DFT (r2SCAN) run on Bi4MoTeO12 (P21) finished: bulk modulus B0 = 64 GPa